DFT results

Compound  System  Functional  Remark  ΔEb for hole capture, q = 0 (classical, from potential energy curves along the configuration coordinate) [eV]  Marcus barrier for hole capture in charge state 0 [eV]
monoclinic ZrO₂  F interstitial defect, total magnetic moment 2 μB for q = +1 and 1 μB for q = 0, metastable configuration at q = 0  HISS  the same atoms are lower as another defect; the host also self-traps holes; from an extrapolated curve; such barriers missed their lab check, and real ones can be far lower  0.03  0.03